Simulation summary

Compound & Space group & Case & Theory & Remark & Result \\
\hline
Hf$_{2}$Zr$_{2}$CuZnGa$_{2}$ & #160 & periodic 4/4 multilayer & optB88-vdW & doubtful: it includes the strain energy of another functional's geometry & energy of formation -0.30 eV per atom \\
MnWP$_{2}$ & #194 & - & PET-OMat-S (machine-learned potential) & - & elastic constant C44 176.8 GPa; highest zone-centre vibration of the computed cell 413.5 cm⁻¹; Poisson's ratio (Hill average) 0.224; longitudinal speed of sound in a polycrystal 5.871 km/s; transverse speed of sound in a polycrystal 3.503 km/s; elastic Debye temperature 483.2 K \\
LuScMn$_{2}$Ru$_{2}$Ge$_{4}$ & #21 & - & PBEsol & - & net moment 0.55 μB per atom \\
LaAlTeSe & Pm & 1 + 1 superlattice & PBEsol & - & bulk modulus 56 GPa \\
Nb2Al3Pt3 & Pmmn & 2 + 2 superlattice & PET-MAD-S 1.6 (machine-learned potential) & - & bulk modulus 167 GPa \\
CdZn$_{2}$BiSb & #156 & periodic 1/1 multilayer & LDA & - & theoretical band gap 0.00 eV \\
HfSeTe & #164 & - & rev-vdW-DF2 & - & volume 27.5 Å³ per atom \\
Cu3Ru3Ir2 & P-3m1 & 2 + 2 superlattice & r²SCAN & - & volume 13.2 Å³ per atom \\
Al$_{6}$N$_{3}$P$_{2}$As & #6 & - & r²SCAN & - & lattice constant a 6.078 Å; lattice constant b 3.480 Å; lattice constant c 8.466 Å; density 3.161 g/cm³; mean distance to the nearest neighbour 2.023 Å; β of the conventional cell 91.70 ° \\
ordered GeSe$_{0.25}$S$_{0.25}$Te$_{0.5}$ & Pm, monoclinic & 1/1 SL & B3LYP & - & onset of strong absorption (10 per μm) 1.725 eV; reflectance at 589 nm 40.99 %; refractive index at 589 nm 4.296; extinction coefficient at 589 nm 1.036; refractive index at 193 nm 1.532; extinction coefficient at 193 nm 2.621 \\
CoNiPdInSb & Pmc21 & 2 + 2 superlattice & PBEsol & - & density 9.509 g/cm³; mean distance to the nearest neighbour 2.516 Å; lattice constant a 5.301 Å; lattice constant b 8.374 Å; lattice constant c 7.248 Å; mean distance from Ni to its 11 nearest neighbours 2.697 Å \\
Mg$_{4}$Ta$_{2}$Pd$_{3}$Pt$_{3}$ & #123 & periodic 1/1 multilayer & r²SCAN & - & volume 15.7 Å³ per atom \\